Computed values

According to ωB97X-D3(BJ), the gas-phase TS for protolytic formation of Zn(CH₃O)(CH₃) from Zn(CH₃)₂ and CH₃OH with release of CH₄ (singlet-state reaction) has a magnitude of the imaginary frequency of 1363 cm-1, a Zn-H distance (additional bond between the two reactants) of 1.86 Å, a Zn-H Mayer bond order (additional bond between the two reactants) of 0.12 and a total Hirshfeld charge on the first reactant's atoms of 0.14 e.

At the ωB97X-D3(BJ) level, the transition state of the gas-phase oxidative addition Ru(CH3)Cp(CO) + SiH2Cl2 → Ru(SiH2Cl)(CH3)CpCl(CO) (singlet path) shows a magnitude of the imaginary frequency of 79 cm-1 and a total Hirshfeld charge on the first reactant's atoms of 0.11 e.

At the ωB97X-D3(BJ) level, the transition state of the gas-phase abstraction MoOCl4 + H → MoOCl3 + HCl (doublet path) shows a magnitude of the imaginary frequency of 446 cm-1, a total Hirshfeld charge on the first reactant's atoms of -0.03 e and a net spin population on the first reactant's atoms of 0.17.

According to ωB97X-D3(BJ), the transition state of the gas-phase ligand exchange RhCl(PF3)2 + Al(CH3)3 → Rh(CH3)(PF3)2 + Al(CH3)2Cl (singlet path, step 1 of 2) has a magnitude of the imaginary frequency of 44 cm-1, a Rh-Al distance (additional bond between the two reactants) of 2.42 Å, a Rh-Al Mayer bond order (additional bond between the two reactants) of 0.52 and a total Hirshfeld charge on the first reactant's atoms of 0.02 e.

At the ωB97X-D3(BJ) level, the transition state of the gas-phase reaction Si(CH3)3(N(CH3)2) + cyclo[CH2SiH2CH2SiH2] → Si(CH3)3(CH2SiH2CH2SiH2N(CH3)2) (singlet path; second reactant: a molecular model of a carbosilane ring of two Si; surface modeled: a low-k organosilicate) shows a magnitude of the imaginary frequency of 179 cm-1 and a total Hirshfeld charge on the first reactant's atoms of 0.26 e.

According to ωB97X-D3(BJ), the saddle point for gas-phase formation of CH₃SiH₂Si(CH₃)₂CH₃ from Si(CH₃)₄ and SiH₂ by insertion (singlet-state reaction) has a magnitude of the imaginary frequency of 348 cm-1 and a total Hirshfeld charge on the first reactant's atoms of 0.10 e.

At the ωB97X-D3(BJ) level, the transition state of the gas-phase reaction RuCp2 + Si(OH)3(Si(OH)3) → Ru(Si(OH)3)Cp + Si(OH)3(cyclo[CHCHCHCHCH]) (singlet path, step 2 of 2; second reactant: a molecular model of an oxygen vacancy, which is an Si-Si bond; surface modeled: silica) shows a magnitude of the imaginary frequency of 110 cm-1, a Ru-Si distance (additional bond between the two reactants) of 2.93 Å, a Ru-Si Mayer bond order (additional bond between the two reactants) of 0.21 and a total Hirshfeld charge on the first reactant's atoms of 0.20 e.

At the ωB97X-D3(BJ) level, the transition state of the gas-phase protolysis NbI5 + HCOOH → Nb(HCOO)I4 + HI (singlet path) shows a magnitude of the imaginary frequency of 104 cm-1 and a total Hirshfeld charge on the first reactant's atoms of 0.13 e.

According to ωB97X-D3(BJ), the transition state of the gas-phase oxidative addition IrCp(CO) + H2O → IrHCp(OH)(CO) (singlet-state reaction) has a magnitude of the imaginary frequency of 1303 cm-1 and a total Hirshfeld charge on the first reactant's atoms of 0.06 e.

At the ωB97X-D3(BJ) level, the transition structure for gas-phase silyl-group transfer between CuCl and SiHCl₃ to form Cu(SiCl₃) and HCl (singlet-state reaction) shows a magnitude of the imaginary frequency of 82 cm-1, a Cu-Cl distance (additional bond between the two reactants) of 2.17 Å, a Cu-Cl Mayer bond order (additional bond between the two reactants) of 0.69 and a total Hirshfeld charge on the first reactant's atoms of 0.32 e.

According to ωB97X-D3(BJ), the TaF₅ + SiH₂I₂ → TaF₄I + SiH₂FI ligand-exchange transition state in the gas phase (singlet-state reaction) has a magnitude of the imaginary frequency of 138 cm-1 and a total Hirshfeld charge on the first reactant's atoms of -0.09 e.

At the ωB97X-D3(BJ) level, the transition structure for gas-phase silyl-group transfer between AlH(CH₃)₂ and SiHCl₃ to form Al(SiCl₃)(CH₃)₂ and H₂ (singlet-state reaction) shows a magnitude of the imaginary frequency of 1157 cm-1, a Al-H distance (additional bond between the two reactants) of 1.70 Å, a Al-H Mayer bond order (additional bond between the two reactants) of 0.29 and a total Hirshfeld charge on the first reactant's atoms of 0.06 e.

According to ωB97X-D3(BJ), the transition structure for gas-phase silyl-group transfer between WF₆ and SiH₄ to form W(SiH₃)F₅ and HF (singlet-state reaction) has a magnitude of the imaginary frequency of 921 cm-1, a W-H distance (additional bond between the two reactants) of 2.01 Å, a W-H Mayer bond order (additional bond between the two reactants) of 0.18 and a total Hirshfeld charge on the first reactant's atoms of -0.14 e.

According to ωB97X-D3(BJ), the RhCl(PF₃)₂ + Si₂H₆ → RhH(PF₃)₂ + SiH₃SiH₂Cl ligand-exchange transition state in the gas phase (singlet-state reaction) has a magnitude of the imaginary frequency of 70 cm-1, a Rh-Si distance (additional bond between the two reactants) of 2.47 Å, a Rh-Si Mayer bond order (additional bond between the two reactants) of 0.56, a P-H distance (additional bond between the two reactants) of 2.33 Å, a P-H Mayer bond order (additional bond between the two reactants) of 0.12 and a total Hirshfeld charge on the first reactant's atoms of 0.08 e.

At the ωB97X-D3(BJ) level, the transition state of the gas-phase oxidative addition PtCl2(CO)2 + CH4 → PtH(CH3)Cl2(CO)2 (singlet path) shows a magnitude of the imaginary frequency of 917 cm-1 and a total Hirshfeld charge on the first reactant's atoms of -0.08 e.

At the ωB97X-D3(BJ) level, the transition state of the gas-phase reaction HfCp2Cl2 + SiF(OH)(OSiH3)2 → Hf(OSiF(OSiH3)2)Cp2Cl + HCl (singlet path; second reactant: a molecular model of a silanol beside a fluoride; surface modeled: silica) shows a magnitude of the imaginary frequency of 106 cm-1 and a total Hirshfeld charge on the first reactant's atoms of 0.08 e.